Computed values

| formula | space group | system | functional | remark | result |
|---|---|---|---|---|---|
| Mn2Ag2AlS6 | C2/m | (110) surface, 9.7 Å film | DFT (LDA) | - | computed band gap 0.0 eV |
| ZrIr2Cu | P4/mmm | neutral Zr vacancy, 32-atom cell | r²SCAN+SOC | - | density of states within about 0.4 eV of the Fermi level 0.777 states/eV per atom |
| BaAgZn2 | R3m | (11-20) surface, 11.2 Å film | hybrid DFT (HSE06) | - | computed band gap 0.0 eV |
| Ta3WMo | C2/m | (010) surface, 4.5 Å film | DFT (r2SCAN) | - | mean distance to the nearest neighbour 2.603 Å; distance between the film's outermost nuclei 2.275 Å; shortest distance between two atoms 2.583 Å |
| beta-sodium azide | - | (10-10) facet, 5.3 Å thick layer | HSE12s | - | ionization potential 5.0 eV |
| Sr8Sb5S | I-4 | neutral Sb vacancy (site 1 of 2), 28-atom cell, from the pure elements | BLYP | doubtful: it includes the strain energy of another functional's geometry | formation energy 1.8 eV |
| Sc4ZrAg | P4/mmm | (101) facet, 9.3 Å thick layer | optB86b-vdW | doubtful: it includes the strain energy of another functional's geometry | surface energy 1.5 J/m² |
| UAs | Pm-3m | (110) surface, 14.6 Å film | HSEsol | - | work function 3.9 eV |
| Ta2NbGe2 | P4/mbm | - | DFT (PBEsol) | - | elastic constant C33 279.1 GPa; elastic constant C44 131.2 GPa; Poisson's ratio (Hill average) 0.296; longitudinal speed of sound in a polycrystal 5.194 km/s; transverse speed of sound in a polycrystal 2.796 km/s; elastic Debye temperature 366.1 K |
| NiC4N2H8O4 | C2/m | sheet, 1-layer slab | r²SCAN+rVV10 | - | ionization potential 5.4 eV |
| Ti2IrRh9 | P4/mmm | V_Ir⁰ defect, 48-atom host supercell, chemical potentials taken from the elemental phases | DFT (r2SCAN) | doubtful | formation energy 1.5 eV |
| Mn6Co5Ge | Cmmm | (010) facet, 6.0 Å thick layer | DFT (r2SCAN) | doubtful | surface energy 2.5 J/m² |
| Hf3Ge | P1 | - | DFT (PBEsol) | - | density of states within about 0.4 eV of the Fermi level 0.860 states/eV per atom |
| CuLi4 | I4/m | - | HSEsol+SOC | - | computed band gap 0.0 eV |
| CdZn4S4Se | I-4m2 | - | PET-MAD-S 1.6 (machine-learned potential) | - | lowest optical phonon at the zone centre (negative if imaginary) 49.02 cm⁻¹ |
| SrRhZnIn | R3m | - | DFT (r2SCAN) | - | formation energy -0.4 eV per atom |
| Sc3ZnGa3Ge2 | P-62m | - | DFT (PBEsol) | - | elastic constant C33 158.8 GPa; elastic constant C44 49.66 GPa; Poisson's ratio (Hill average) 0.285; longitudinal speed of sound in a polycrystal 5.063 km/s; transverse speed of sound in a polycrystal 2.774 km/s; elastic Debye temperature 356.8 K |
| Mg2Cd3S4Se | R3m | (11-20) facet, 4.1 Å thick layer | HSE12s | - | electron affinity 3.4 eV |
| HfZrTaSe6 | P3m1 | Te substituting for Se (site 2 of 6), 1 in 24 | OFR2 | doubtful: it includes the strain energy of another functional's geometry | substitution energy 0.9 eV |
| KAl2NbO6 | C2/c | (001) facet, 11.3 Å thick layer | DFT (r2SCAN) | - | electron affinity 3.2 eV |
| Au2In2BiSb | P-4m2 | - | r²SCAN+rVV10 | - | density of states within about 0.4 eV of the Fermi level 0.372 states/eV per atom |
| SrCa2Te3 | Immm | (001) facet, 20.4 Å thick layer | DFT (LDA) | - | surface energy 0.8 J/m² |
| HfS2Br2 | C2/m | - | PET-OMat-S+D3(BJ) (machine-learned potential) | - | volume 25 Å³ per atom |
| InGa3P3Sb | Cm | - | PET-OMAD-S (machine-learned potential) | - | volume 23 Å³ per atom |